Simulation summary

| formula | space group | case | method | remark | result |
|---|---|---|---|---|---|
| bare α-quartz SiO2(0001), closed by siloxane bridges | - | band of the Si-O stretch of O bonded to Hf and Si (one mode per cell) at the reacting site after the step HfCl4 → HfCl3* + Cl*, 1.4 nm² cell | GGA-PBEsol | such values missed their lab check in r2SCAN+rVV10; the product may have lower forms | harmonic wavenumber 990 cm-1 |
| adsorbate-free W(110) | - | O atom (bonded to C and Si, and to 2 W of the surface) of intact adsorbed Si(OEt)4, coverage 0.88 × 10¹⁴ cm⁻² | r²SCAN ΔSCF on r²SCAN+rVV10 geometries | its lab check passed, but had no case like this; partly dissociated, with a bond stretched by over 18%; at best metastable, as a reacted form is lower | core-level O 1s binding energy (from the Fermi level, calibrated to one measured line) 532.20 eV |
| Si-Si bond scission of SiH$_{3}$-SiH$_{3}$ by water in aqueous solution (silicon cluster model) | - | alt. to lowest path found, direct mechanism with no adduct intermediate, pure H₂O, 2 additional explicit H₂O | ωB97M-V/C-PCM//B3LYP-D4 | this method missed its lab check | Gibbs energy barrier at 25 °C (largest rise from the reactants or any minimum reached first) 166.5 kJ/mol |
| an extra Sn atom in amorphous ZrO2 | - | charge +4, Fermi level at mid-gap, mean over cells' lowest sites | HSE06 on r²SCAN geometries | not checked against measurements; a learned potential made the glass; this method may prefer other sites | solution energy (against a free Sn atom) -4.06 eV |
| monoclinic hafnium dioxide | - | tungsten dopant on a hafnium site paired with interstitial hydrogen, M$_{tot}$ = 2 μ_B at q = +1, M$_{tot}$ = 1 μ_B at q = 0, metastable state at q = +1 | r²SCAN | the spin is unsure; a lower electronic state was found; the carrier changes its orbital on the way; one vibration describes it poorly; the host also self-traps holes; such barriers missed their lab check, and real ones can be far lower | classical capture barrier from the configuration-coordinate curves (hole capture at charge 0) 0.00 eV |
| polar orthorhombic (Pca21) ZrO2 with Nd on 6.25% of the cation sites and compensating vacancies on 1.56% of the O sites | - | (001) film at +2% biaxial strain, one quasi-random Zr30Nd2O63 cell, uniform polarization reversal through the tetragonal structure | LDA | not checked against measurements; the tetragonal structure is distorted | switching barrier 39.4 meV per formula unit; energy of the reversed state relative to the start, with the dopants left in place 23.6 meV per formula unit; spontaneous polarization (half the charge switched along c) 44.1 μC/cm² |
| clean Si(100) with a buckled-dimer p(2×2) reconstruction | - | reaction AlMe2* → AlMe* + Me* (further dissociation; following AlMe3 → AlMe2* + Me*; the grafted Al is bonded to two Si of the surface), in-plane supercell area of 1.18 nm² | r²SCAN+rVV10 | - | zero-point correction to the activation barrier -0.02 eV; zero-point correction to the reaction energy 0.05 eV |
| diplatinum silicide (Pt$_{2}$Si) | I4/mmm | freestanding 0.77-nm-diameter nanowire oriented along the [100] direction, 12-atom Pt$_{8}$Si$_{4}$ repeat unit | r²SCAN | - | mean change in bond length on relaxing from the ideal cut -2.3 %; largest distance between nuclei across the wire 6.3 Å |